Task: estimate the GFN1-xTB (tight binding) result for a P dopant on a Se site in Mo₃S₇SeTa (#156) (sublattice concentration 1/4).
Answer: D(E) averaged from about 0.4 eV below to about 0.4 eV above EF 0.342 states/eV per atom

Task: estimate the BEEF-vdW result for intermetallic Sr₃Pt₇Zn₂ (#12).
Answer: D(E) averaged from about 0.4 eV below to about 0.4 eV above EF 0.449 states/eV per atom

Q: What does DFT (LDA) give for the neutral Ru vacancy in Y₂RuCoSi₂ (yttrium ruthenium cobalt silicide) (#115) (calculated in a cell of 24 atoms)?
A: The D(E) averaged from about 0.4 eV below to about 0.4 eV above EF is 0.676 states/eV per atom.

Task: estimate the vdW-DF2 result for GeNb₃Si₂Ti₃ (#189).
Answer: D(E) averaged from about 0.4 eV below to about 0.4 eV above EF 0.830 states/eV per atom

Task: estimate the WC result for intermetallic SrNi₂Zn₃ (#191).
Answer: D(E) averaged from about 0.4 eV below to about 0.4 eV above EF 0.502 states/eV per atom

Task: estimate the DFT-PBEsol result for a Pb dopant on a Sn site in intermetallic Ni₂AuSn (#139) (sublattice concentration 1/8).
Answer: D(E) averaged from about 0.4 eV below to about 0.4 eV above EF 0.573 states/eV per atom

Task: estimate the DFT-PBEsol result for Ir3Ni4 (I4/mmm).
Answer: D(E) averaged from about 0.4 eV below to about 0.4 eV above EF 1.534 states/eV per atom

Task: estimate the DFT-r2SCAN result for a Ti dopant on a Ta site (next to 10 Co and 2 Rh) in intermetallic Ta₃RhCo₈ (#10) (sublattice concentration 1/6).
Answer: D(E) averaged from about 0.4 eV below to about 0.4 eV above EF 0.836 states/eV per atom

Task: estimate the DFT-HSE06 result for an In dopant on a Zn site in intermetallic YSc₂Pd₄Zn (#166) (sublattice concentration 1/4).
Answer: D(E) averaged from about 0.4 eV below to about 0.4 eV above EF 0.495 states/eV per atom

Task: estimate the DFT-PBEsol result for a neutral native N interstitial in Al₄Ga₂N₅P (#156) (calculated in a cell of 36 atoms).
Answer: D(E) averaged from about 0.4 eV below to about 0.4 eV above EF 0.082 states/eV per atom

Task: estimate the DFT-HSE06 result for V3P (Pm-3n) (remark: doubtful: the average over energy may be far from the value at the Fermi level itself, and can even change the other way).
Answer: D(E) averaged from about 0.4 eV below to about 0.4 eV above EF 0.411 states/eV per atom

Q: What does r2SCAN+rVV10 give for β-ZrSi (Cmcm)?
A: The D(E) averaged from about 0.4 eV below to about 0.4 eV above EF is 0.317 states/eV per atom.

Task: estimate the DFT-HSE06 result for fluorite-type PtSn₂ (#225) (remark: doubtful).
Answer: D(E) averaged from about 0.4 eV below to about 0.4 eV above EF 0.258 states/eV per atom

Task: estimate the r2SCAN-L result for VNbO₄ (vanadium niobium oxide) (#8).
Answer: D(E) averaged from about 0.4 eV below to about 0.4 eV above EF 0.284 states/eV per atom, spin polarisation of the electronic states near the Fermi level 59.92 % and largest local magnetic moment (spin contribution) 1.687 Bohr magnetons

Q: What does DFT-HSE06 give for Y2RhCoC (P4/mmm)?
A: The D(E) averaged from about 0.4 eV below to about 0.4 eV above EF is 0.395 states/eV per atom.

Q: What does GAM give for intermetallic YPdSn (#157) (remark: doubtful: it relaxed to a cell whose proportions differ from the given one's by over 8%)?
A: The D(E) averaged from about 0.4 eV below to about 0.4 eV above EF is 0.464 states/eV per atom.